Crystal, Space group, Case, Method, Result, lab value
Sr2SnS4, "Ama2, No. 40", "ε_[100] = -2%, uniaxial", DFT (PBEsol), "energy relative to the unstrained cell 1.366 meV/atom; uniaxial stress, positive in tension -0.798 GPa", -
τ-Ni21B6Sb2, -, -, DFT (PBE), lattice constant a 10.57 Å, a = 10.598 Å (Cr23C6 type (tau))
Ag2CoSn, "Fm-3m, No. 225", -, DFT (PBE), density of states within about 0.2 eV of the Fermi level 0.798 states/eV per atom; mean Fermi velocity 3.421 10⁵ m/s; spin polarisation near the Fermi level -62.54 %; largest spin moment on one atom 1.589 μB, -
Ag3CuNi2Sn2, "P-4m2, No. 115", -, SevenNet-0 (machine-learned potential), formation energy 0.0 eV/atom, -
In3AlNSb3, "Pmm2, No. 25", -, DFT (PBE), volume 29 Å³/atom, -
strontium hafnate, "R3m, No. 160", -, DFT (PBEsol), mean electronic relative permittivity 4.424; long-wavelength refractive index (mean over directions) 2.103; birefringence (extraordinary less ordinary index) -0.002, -
AuAg3In2, "P-6m2, No. 187", (0001)-plane biaxial strain: +2.4%, DFT (PBEsol), strain normal to the (0001) plane -1.262 %, -
In2GaP3, "P3m1, No. 156", -, r2SCAN meta-GGA, computed smallest direct gap 0.808 eV, -
Ti3C2 MXene, P63/mmc, -, PET-MAD-S 1.6 (machine-learned potential), formation energy -0.8 eV/atom, -
Mg2Ni2Sn, "P4/mbm, No. 127", -, SevenNet-0 (machine-learned potential), elastic constant C44 36.66 GPa; Poisson's ratio (Hill average) 0.389; longitudinal speed of sound in a polycrystal 4.522 km/s; transverse speed of sound in a polycrystal 1.931 km/s; elastic Debye temperature 254.9 K, -
AlBAs2, "R3m, No. 160", "ε_[0001] = +3%, uniaxial", DFT-LDA, mean transverse strain -0.567 %, -
CrFeO3, "R-3, No. 148", "ε = +2.4% along [0001], all other strain components zero", DFT (PBE), mean distance to the nearest neighbour 1.952 Å; shortest distance from O to its first shell of neighbours 1.950 Å; longest distance from O to its first shell of neighbours 2.285 Å, -